Compound	Symmetry	System	Method	Surface energy per unit area [J/m^2]
Ag2Zn2ThSiO12As2	C2/c, monoclinic	(010) slab	DFT-r2SCAN	0.60